LDA gives MoSe4Sn in Cm a mean atomic volume of 21.6 Å³ per atom.